ωB97M-V//ωB97X-D3(BJ) run on ligand-transfer intermediate in the gas-phase reaction NbF5 + AlCl3 → NbClF4 + AlCl2F, on the singlet surface, new bonds made with the old ones still present (remark: not checked against measurements) finished: enthalpy change from the free reactants at 298 K = -119.8 kJ mol⁻¹
r²SCAN run on Σ5 (110)/(7-10)[001] asymmetric tilt grain boundary in rock-salt TiN (remark: not checked against measurements; may depend on the cell's size) finished: W_sep (to plain, relaxed crystal faces) = 2.67 J/m²